In₃Se₄ [Fd-3m]
functional: HSE06
electronic DOS in a window of about ±0.4 eV centered on the Fermi energy: 0.290 states/eV per atom

Cs₂SnBr₃ClI₂ [Fmm2]
functional: PBEsol
formation enthalpy: -1.34 eV/atom

Sc₃Ir₂Ga₃ [P31m], Lu dopant on a Sc site, 1/9 substitution
functional: vdW-DF-C09
remark: doubtful: it includes the strain energy of another functional's geometry
energy of substitution: 0.20 eV

MgCd₂Cl₆, neutral Cl vacancy (next to 1 Cd and 2 Mg) in a sheet, 27-atom supercell
functional: PBEsol
remark: doubtful
electron affinity (EA): 4.47 eV